Relaxed structures from a DFT study of interstitial H in amorphous In-Mg oxide (In:Mg = 5:1)

They can include metastable forms and reference structures, such as a clean host or a free molecule. Learned potentials proposed many of the starting structures, and made any amorphous part.

A periodic cell (HIn50Mg10O85, charge -1), relaxed in HSE06:
146
Lattice="12.3218 0 0 0 12.3218 0 0 0 12.3218" pbc="T T T"
O 1.248 2.798 0.034
In 3.298 2.903 0.04
Mg 6.985 3.6 0.046
O 1.749 7.796 0.089
In 12.044 9.973 0.098
O 3.598 5.052 0.206
O 3.816 10.261 0.561
O 5.574 7.811 0.941
O 10.148 4.233 0.998
O 9.09 7.493 1.019
O 5.461 0.5 1.061
O 7.251 10.267 1.131
O 0.294 11.657 1.229
In 0.034 4.047 1.276
O 7.522 2.296 1.435
In 7.564 12.318 1.39
O 12.151 6.194 1.511
In 7.213 6.534 1.48
In 9.194 9.563 1.663
In 11.123 0.646 1.946
O 11.345 9.059 1.921
In 4.041 11.61 2.046
O 3.83 2.773 2.132
O 5.87 4.843 2.103
Mg 10.222 6.133 2.147
In 1.332 7.652 2.139
O 9.438 11.704 2.119
O 3.367 7.03 2.25
In 3.778 4.972 2.364
In 9.012 3.274 2.468
O 2.408 0.33 2.579
In 5.735 2.102 2.617
O 0.031 2.257 2.564
O 1.776 4.378 2.789
In 4.896 8.385 2.898
O 8.432 5.137 3.029
O 1.664 9.478 3.06
Mg 1.096 11.322 3.119
O 6.723 0.361 3.342
O 9.786 1.617 3.394
In 2.135 2.214 3.417
O 6.707 7.365 3.408
O 5.005 10.393 3.387
O 11.143 4.543 3.826
O 9.21 9.686 3.861
O 9.885 7.095 3.983
In 11.273 8.608 3.958
In 6.434 5.161 4.082
O 11.677 12.027 4.069
O 0.751 7.207 4.15
In 9.554 11.745 4.328
O 6.278 3.037 4.373
In 0.739 5.125 4.454
In 11.225 2.511 4.608
O 4.321 4.965 4.669
In 8.097 8.102 4.839
O 4.058 8.187 4.768
In 6.31 11.304 4.791
O 3.555 1.639 4.967
O 0.927 2.989 5.065
In 9.572 5.338 5.078
In 1.899 8.98 5.098
O 1.918 11.113 5.187
O 9.21 3.326 5.431
O 8 0.175 5.66
O 7.505 5.965 5.675
O 12.108 9.283 5.67
In 7.524 2.25 5.841
Mg 4.433 3.172 5.829
In 3.453 6.517 5.818
O 6.754 9.448 5.777
In 12.31 11.369 6.053
In 3.065 0.117 6.307
O 1.675 5.557 6.284
Mg 4.722 9.326 6.311
O 4.916 11.398 6.343
O 10.233 11.141 6.397
O 11.215 2.006 6.691
O 9.139 8.171 6.696
O 10.783 5.3 6.834
O 2.896 8.437 6.905
O 6.083 3.294 7.011
In 0.921 2.548 7.106
O 1.041 0.451 7.2
Mg 10.724 9.236 7.386
O 3.047 2.877 7.457
In 6.5 5.357 7.498
Mg 0.23 5.962 7.648
O 4.394 5.97 7.595
In 9.048 12.275 7.594
In 10.049 3.388 7.7
O 8.414 1.88 7.886
In 7.504 9.085 7.886
In 9.511 6.575 8.13
O 8.479 4.645 8.161
O 11.502 7.522 8.21
O 5.33 9.253 8.219
O 12.263 10.285 8.201
O 0.649 4.129 8.437
In 2.701 4.808 8.419
O 7.304 7.087 8.421
O 3.372 12.161 8.444
O 7.486 11.172 8.521
In 5.352 11.45 8.522
In 3.757 7.868 8.871
O 1.854 6.676 9.006
In 7.002 2.9 9.083
O 9.373 9.277 9.144
In 0.115 12.07 9.127
O 5.572 1.326 9.296
In 3.247 1.702 9.323
In 0.657 8.551 9.284
O 6.127 4.693 9.528
O 10.182 12.254 9.46
O 2.517 9.314 9.737
O 0.94 1.496 9.845
O 10.656 3.067 9.761
O 3.121 3.636 10.139
Mg 0.309 3.388 10.264
O 9.367 6.319 10.266
In 6.866 6.628 10.398
O 4.658 6.654 10.439
In 8.65 10.822 10.39
O 5.231 11.164 10.648
In 9.635 1.47 10.817
Mg 4.674 4.676 10.816
O 8.24 3.027 10.928
O 7.455 8.665 10.944
In 3.088 10.812 11.006
O 0.888 11.191 10.991
In 9.619 8.162 11.127
O 11.789 8.289 11.107
H 4.428 8.785 11.146
In 9.881 4.53 11.177
In 5.614 0.809 11.332
O 3.191 0.804 11.407
O 11.998 4.866 11.413
O 7.891 0.18 11.467
O 5.313 2.894 11.731
Mg 0.255 6.638 11.901
In 0.902 0.775 11.996
O 7.309 5.473 12.049
O 9.922 10.113 11.975
In 5.866 9.573 12.063
O 11.084 1.265 12.248
In 3.72 7.213 12.295

A periodic cell (HIn50Mg10O85, charge -1), relaxed in r2SCAN:
146
Lattice="12.3218 0 0 0 12.3218 0 0 0 12.3218" pbc="T T T"
In 3.665 7.288 0.023
O 1.687 7.713 0.028
O 3.562 5.118 0.13
In 1.418 0.625 0.212
Mg 6.873 3.63 0.246
O 4 9.784 0.46
O 5.633 7.714 0.879
O 10.063 4.132 1.096
O 9.205 7.511 1.06
O 12.212 11.777 1.147
In 12.288 4.073 1.209
O 5.223 0.201 1.256
In 10.716 0.912 1.435
O 12.064 6.242 1.532
In 7.309 6.539 1.49
O 7.289 10.072 1.535
O 7.287 2.231 1.594
In 7.427 12.192 1.596
In 9.382 9.546 1.783
O 3.721 2.806 1.995
O 5.848 4.902 2.012
In 1.195 7.861 2.041
In 3.687 11.131 2.082
O 2.199 0.268 2.211
Mg 10.197 6.032 2.209
O 3.323 7.078 2.225
O 11.599 9.237 2.238
O 9.406 11.653 2.18
In 3.744 5.005 2.301
O 12.314 2.2 2.355
In 8.793 3.197 2.678
O 1.71 4.39 2.681
In 5.429 1.858 2.768
O 2.036 9.694 2.769
In 4.934 8.327 2.878
Mg 0.706 11.242 2.946
O 8.383 5.185 2.985
In 2.034 2.217 3.216
O 9.823 1.526 3.295
O 6.714 7.346 3.425
O 6.729 0.377 3.527
O 4.966 10.343 3.48
O 11.177 4.484 3.858
In 6.403 5.148 4.031
O 9.88 7.005 4.049
O 9.275 9.656 4.008
O 0.868 7.296 4.095
In 11.224 8.525 4.18
In 9.624 11.774 4.341
O 11.703 12.163 4.272
O 6.169 3.036 4.369
In 0.749 5.124 4.385
O 3.727 1.623 4.546
In 11.313 2.335 4.507
O 4.26 4.975 4.59
O 4.066 8.173 4.752
In 8.095 8.048 4.878
O 1.893 11.12 4.93
In 6.349 11.228 4.856
O 1.001 2.842 5.011
O 9.048 3.243 5.021
In 1.991 9.025 4.953
In 9.571 5.23 5.123
O 8.043 0.111 5.703
Mg 4.462 3.175 5.7
O 7.496 5.922 5.673
O 12.247 9.277 5.748
In 7.47 2.209 5.824
In 3.404 6.515 5.771
O 6.701 9.386 5.808
In 3.096 0.163 5.869
In 0.037 11.348 6.139
O 1.644 5.508 6.231
Mg 4.687 9.306 6.325
O 4.827 11.449 6.395
O 10.303 11.111 6.592
O 11.199 2.012 6.673
O 9.183 8.18 6.721
O 10.764 5.228 6.857
O 2.874 8.451 6.879
O 1.366 0.355 7.046
O 6.036 3.272 7.032
In 0.92 2.422 7.179
O 3.122 2.779 7.286
In 6.522 5.317 7.493
O 4.395 5.94 7.547
Mg 0.204 5.931 7.616
Mg 10.746 9.303 7.565
In 8.999 12.29 7.644
O 8.383 1.953 7.786
In 10.124 3.321 7.9
In 7.512 9.071 7.882
In 9.527 6.555 8.13
O 8.516 4.616 8.194
O 11.508 7.508 8.228
O 5.3 9.227 8.224
In 2.663 4.717 8.276
O 0.189 10.263 8.307
O 0.578 4.119 8.404
O 7.311 7.077 8.418
O 7.372 11.122 8.44
In 5.302 11.411 8.566
In 3.822 7.736 8.777
O 1.872 6.592 8.891
O 3.258 11.869 9.008
In 6.996 2.864 9.151
O 9.357 9.352 9.187
In 1.023 11.934 9.214
O 5.543 1.23 9.338
In 3.394 1.732 9.273
In 0.777 8.437 9.268
O 1.234 1.683 9.364
O 6.149 4.742 9.533
O 9.446 0.11 9.662
O 2.671 8.997 9.938
O 10.621 2.977 9.954
O 3.224 3.724 10.026
H 10.821 12.063 10.059
Mg 0.296 3.299 10.273
O 9.375 6.353 10.276
In 6.968 6.608 10.423
In 8.34 10.832 10.447
O 4.774 6.88 10.546
O 11.681 12.005 10.568
Mg 4.684 4.809 10.778
O 5.451 11.017 10.755
In 3.391 10.632 10.912
O 8.108 2.985 11.012
O 7.448 8.703 10.961
In 9.64 8.223 11.11
O 11.793 8.402 11.071
In 9.536 1.455 11.265
In 9.735 4.526 11.288
O 11.936 4.854 11.447
O 1.502 11.179 11.374
In 5.555 0.811 11.53
O 3.333 0.987 11.47
O 5.312 2.948 11.697
O 7.608 0.073 11.771
Mg 0.13 6.667 11.919
In 11.9 10.36 11.941
O 9.776 10.133 12.027
O 7.517 5.43 12.065
O 1.135 2.684 12.187
In 3.241 3.036 12.211
In 6.084 9.569 12.292

A periodic cell (HIn50Mg10O85, charge -1), relaxed in HSE06:
146
Lattice="12.3218 0 0 0 12.3218 0 0 0 12.3218" pbc="T T T"
In 3.678 7.243 0.046
O 1.709 7.678 0.042
In 1.435 0.624 0.203
Mg 6.905 3.616 0.221
O 3.593 5.093 0.152
O 3.989 9.822 0.453
O 5.618 7.734 0.903
O 10.078 4.141 1.087
O 9.196 7.537 1.076
O 12.189 11.784 1.063
In 12.304 4.082 1.199
O 5.219 0.211 1.262
In 10.722 0.924 1.444
O 12.059 6.253 1.53
In 7.297 6.546 1.507
O 7.307 10.09 1.5
O 7.304 2.25 1.61
In 7.417 12.191 1.593
In 9.389 9.574 1.783
O 3.717 2.789 2.015
In 1.208 7.858 2.041
O 5.833 4.925 2.058
In 3.671 11.121 2.099
O 2.17 0.236 2.196
Mg 10.19 6.049 2.208
O 3.326 7.058 2.237
O 9.396 11.68 2.185
O 12.316 2.218 2.342
In 3.746 4.989 2.326
O 11.609 9.292 2.295
In 8.813 3.21 2.671
O 1.713 4.387 2.679
In 5.444 1.861 2.76
O 2.031 9.68 2.778
Mg 0.592 11.114 2.836
In 4.925 8.304 2.905
O 8.385 5.191 2.968
In 2.024 2.188 3.213
O 9.863 1.548 3.312
O 6.716 7.349 3.438
O 6.711 0.358 3.519
O 4.969 10.324 3.464
O 11.186 4.516 3.889
In 6.413 5.131 4.048
O 9.261 9.663 4.004
O 9.87 7.015 4.066
O 0.856 7.3 4.079
In 11.21 8.53 4.191
O 11.706 12.041 4.23
In 9.632 11.773 4.338
O 6.154 3.016 4.379
In 0.77 5.138 4.372
In 11.31 2.408 4.509
O 3.692 1.603 4.57
O 4.272 4.971 4.615
O 4.05 8.153 4.763
In 8.09 8.06 4.881
In 6.337 11.224 4.853
O 1.003 2.843 4.99
O 9.019 3.278 4.987
In 1.978 8.976 4.973
O 1.938 11.037 5.023
In 9.569 5.25 5.138
O 8.051 0.121 5.686
Mg 4.46 3.164 5.705
O 7.489 5.916 5.68
In 7.482 2.22 5.821
In 3.428 6.495 5.804
O 12.226 9.238 5.772
O 6.698 9.392 5.807
In 3.093 0.137 5.883
In 0.049 11.311 6.108
O 1.64 5.524 6.213
Mg 4.678 9.301 6.328
O 4.838 11.452 6.399
O 11.21 2.09 6.649
O 10.32 11.137 6.621
O 9.16 8.181 6.738
O 10.749 5.244 6.871
O 2.891 8.412 6.889
O 1.335 0.37 7.011
O 6.058 3.274 7.031
In 0.936 2.44 7.16
O 3.126 2.805 7.301
In 6.534 5.312 7.51
Mg 0.207 5.931 7.609
O 4.402 5.93 7.576
Mg 10.745 9.306 7.573
In 8.973 12.281 7.641
O 8.395 1.956 7.776
In 10.127 3.334 7.91
In 7.5 9.059 7.888
O 8.527 4.624 8.199
In 9.528 6.562 8.152
O 11.503 7.504 8.241
O 5.298 9.219 8.223
In 2.667 4.72 8.306
O 0.21 10.252 8.311
O 0.596 4.124 8.397
O 7.316 7.072 8.443
O 7.364 11.105 8.439
In 5.3 11.402 8.569
In 3.822 7.731 8.788
O 1.872 6.592 8.89
O 3.268 11.886 8.987
In 7.004 2.856 9.146
O 9.342 9.348 9.206
In 1.038 11.95 9.161
O 5.549 1.234 9.345
O 1.257 1.69 9.338
In 3.405 1.74 9.276
In 0.779 8.431 9.257
O 6.167 4.728 9.542
O 9.4 0.12 9.664
O 2.666 8.999 9.924
O 10.638 2.986 9.95
O 3.245 3.721 10.039
H 10.798 12.099 9.983
Mg 0.316 3.292 10.265
O 9.389 6.35 10.305
In 6.957 6.612 10.438
In 8.328 10.83 10.452
O 11.666 12.039 10.467
O 4.769 6.868 10.558
O 5.426 11.011 10.748
Mg 4.71 4.79 10.793
In 3.373 10.623 10.902
O 8.137 3 10.999
O 7.435 8.705 10.981
In 9.631 8.225 11.123
O 11.797 8.421 11.069
In 9.532 1.453 11.266
In 9.778 4.519 11.281
O 1.488 11.219 11.31
In 5.543 0.796 11.532
O 3.34 0.994 11.466
O 11.964 4.854 11.453
O 5.327 2.928 11.716
O 7.588 0.069 11.773
In 11.869 10.42 11.817
Mg 0.131 6.679 11.922
O 9.776 10.136 12.017
O 7.465 5.45 12.082
O 1.159 2.677 12.188
In 3.261 3.027 12.225
In 6.065 9.575 12.302
